We ran SevenNet-l3i5 (machine-learned potential) on Sn2Ge3Se2Te2S (Cm) (remark: doubtful: the cell and its end members may not have kept one structure) and found that its mixing enthalpy with respect to Cm Sn2Ge3Se2Te3 and Cm Sn2Ge3Se2S3 is 5.965 meV/atom.